Ge3Mg2O6Zn in Pm, monoclinic | r2SCAN+rVV10 | enthalpy of formation: -1.74 eV per atom